Mn2GaAl [Pmmm] was studied in r2SCAN meta-GGA, where its RMS atomic displacement (Mn, a axis, 298 K) equals 0.071 angstrom, its √⟨u_b²⟩ of Mn at 298 K equals 0.078 angstrom, its Mn c-axis RMS displacement at 298 K equals 0.071 angstrom, its RMS atomic displacement (Ga, a axis, 298 K) equals 0.075 angstrom, its √⟨u_b²⟩ of Ga at 298 K equals 0.075 angstrom and its Ga c-axis RMS displacement at 298 K equals 0.073 angstrom.
Within r2SCAN+rVV10, NiBSe3 [C2/m] (evaluated at temperature T = 600 K) is found to have a median group velocity of heat-carrying phonons along the direction of lowest thermal conductivity of 1.4 km s⁻¹ and a median relaxation time of heat-carrying phonons along the lowest-κ direction of 40 ps.
Within r2SCAN+U+rVV10, InGaTiF6 [C2] is found to have a shortest Ti–F distance of 1.86 angstrom, a shortest Ga–F distance of 2.11 angstrom and a shortest In–F distance of 2.44 angstrom.
Within r2SCAN and r2SCAN+rVV10, SiSe2 [I-42d] is found to have a largest linear electro-optic coefficient of 3.92 pm/V, a maximum n³r of 57.3 pm/V and a max. EO figure of merit n³r/εr (εr parallel to the field) of 7.16 pm/V.
Free carriers (electrons) in Ag3Cu3P2S8 [P1] was studied in HSE06 + SOC, where its 300 K Seebeck coefficient when doped to 1e+18 carriers per cubic centimeter equals -320 uV/K, its 300 K Seebeck coefficient when doped to 1e+19 carriers per cubic centimeter equals -142 uV/K, its 300 K Seebeck coefficient when doped to 1e+20 carriers per cubic centimeter equals -44 uV/K and its 300 K Seebeck coefficient when doped to 1e+21 carriers per cubic centimeter equals -45 uV/K.
Experiment gives In2S3 (I41/amd) an electronic permittivity of 6.5. In2S3 [I41/amd] was studied in r2SCAN meta-GGA, where its centre wavenumber of the strongest Raman band equals 306 cm^-1, its area fraction of the most intense Raman line in per cent equals 19, its scattering efficiency per unit path length and solid angle of the strongest Raman peak equals 470 ×10⁻⁹ per cm per sr, its Raman scattering efficiency dS/dΩ summed over all modes equals 2500 ×10⁻⁹ per cm per sr and its directionally averaged high-frequency permittivity equals 6.34.
SrZrSi2O7 [P21/c] was studied in r2SCAN meta-GGA, where its distance to the convex hull equals 9 meV atom⁻¹, its cohesive energy equals 6.68 eV atom⁻¹ and its crystallographic density Dx equals 3.91 g/cm3.
CaPbMnCl6 [P-31c] was studied in r2SCAN+U+rVV10, where its one-dimensional rms displacement of Ca atoms at 0 K equals 0.057 angstrom, its one-dimensional rms displacement of Pb atoms at 0 K equals 0.041 angstrom, its one-dimensional rms displacement of Mn atoms at 0 K equals 0.054 angstrom and its one-dimensional rms displacement of Cl atoms at 0 K equals 0.067 angstrom.
SbAsTe3 [C2/m] (at 300 K) was studied in r2SCAN+rVV10, where its median group velocity of heat-carrying phonons along the direction of lowest thermal conductivity equals 1.0 km s⁻¹ and its median relaxation time of heat-carrying phonons along the lowest-κ direction equals 19 ps.
Within r2SCAN + SOC, holes in CaZn3(CO3)4 [R32] is found to have a 300 K Seebeck coefficient when doped to 1e+18 carriers per cubic centimeter of 664 uV/K, a 300 K Seebeck coefficient when doped to 1e+19 carriers per cubic centimeter of 467 uV/K, a 300 K Seebeck coefficient when doped to 1e+20 carriers per cubic centimeter of 276 uV/K and a 300 K Seebeck coefficient when doped to 1e+21 carriers per cubic centimeter of 121 uV/K.
TbTaO4 [P2/c] was studied in r2SCAN meta-GGA, where its specific heat cv at 298 K equals 0.281 J/g·K.
Within r2SCAN meta-GGA, wurtz-stannite Cu2ZnSiS4 is found to have a single-crystal elastic constant C11 of 138 GPa, a single-crystal elastic constant C12 of 65.1 GPa, a single-crystal elastic constant C13 of 50.5 GPa, a single-crystal elastic constant C22 of 136 GPa, a single-crystal elastic constant C23 of 51.4 GPa and a single-crystal elastic constant C33 of 177 GPa.